First-principles data

ordered Ba<sub>0.1</sub>Sr<sub>0.1</sub>Ca<sub>0.8</sub>(1 1 0) surface in P4/m, No. 83, 18.6 Å slab
functional: LDA
remark: doubtful: it includes the strain energy of another functional's geometry
surface energy: 0.78 J/m2